| formula | space group | method | calculated band-gap energy [eV] | experimental value |
|---|---|---|---|---|
| monoclinic Al<sub>5</sub>CuPt<sub>2</sub>IrCo | Pm | DFT-PBEsol | 0.00 | - |
| wurtzite zinc sulfide | - | PBE0@PBE | 4.12 | band gap = 3.91 eV (2H, 2 K, gap at Gamma) |